Computed values

We ran HSE06 on r²SCAN geometries on an O atom (bonded to 2 In and 1 Ga; 3.90 Å from the defect) at interstitial H (charge +1; as a hydroxyl; nearest metals Ga at 2.5 Å, Zn at 2.5 Å, Zn at 2.6 Å, In at 2.8 Å and Ga at 3.0 Å) in amorphous mixed oxide of indium, gallium and zinc in the atomic proportions 1:2:1 (remark: such values missed their lab check; a learned potential made the glass) and found that its ¹⁷O C_Q is 5.57 MHz.

When (001) cleavage of Ba1 O3 Ti1 in #99 (tetragonal perovskite, cleaved between planes 1.97 Å apart, O-terminated on one face and Ba-terminated on the other) is calculated with r2SCAN (remark: in r2SCAN the structure is unstable, or nearly so, even before it's strained; on a k-mesh that may miss the band edges), the calculated band gap at a rigid opening of 0.15 Å is 2.03 eV, the calculated band gap at a rigid opening of 0.3 Å is 1.81 eV, the calculated band gap at a rigid opening of 0.45 Å is 1.58 eV, the calculated band gap at a rigid opening of 0.6 Å is 1.35 eV, the calculated band gap at a rigid opening of 0.8 Å is 1.03 eV and the calculated band gap at a rigid opening of 1.05 Å is 0.62 eV.

When a surface O atom (bonded to 2 Al, and to Hf of the adsorbate; level with the adsorbate-free surface's top heavy atom; one of 2 alike) beside the adsorbed product of the step O-H* + O-Hf(OH)3* → (O)2Hf(OH)2* + H2O (earlier: HfCl4 binds at O-H and loses Cl as HCl, then H2O replaces the grafted group's Cl with OH, releasing HCl (three times)) on α-Al2O3 (0001) (hydroxylated, bridging OH: 15.3 nm⁻²) (coverage 0.73 × 10¹⁴ cm⁻²) is calculated with r²SCAN ΔSCF on r²SCAN+rVV10 geometries (remark: its lab check passed, but had no case like this; the product may have lower forms), the O 1s binding energy (referenced to the vacuum level of the adsorbate-free surface, calibrated to one measured line) is 534.08 eV, the XPS chemical shift of O 1s from the substrate component is -0.16 eV, the initial-state contribution to the O 1s core-level shift relative to the substrate peak is -0.19 eV and the O 1s final-state shift vs. the substrate line is 0.03 eV.

When an O vacancy holding one H in amorphous In-Sb oxide (In:Sb = 5:1) (charge -1, with H bonded to In at 1.95 Å, In at 2.05 Å, and 2.63 Å from the nearest O) is calculated with r2SCAN (remark: a learned potential made the glass; this method's wavenumbers just missed their lab check), the harmonic ν_max of H is 1239 cm^-1 and the net Bader charge of H is -0.50 e.